Simulation summary

Q: What does DFT (r2SCAN) give for S substituting for Te in Ni3TeO6 (R3) (1 in 4) (remark: not the ground state)?
A: The total spin magnetic moment of the cell is 24 μ_B and the maximum local spin moment is 1.649 μ_B.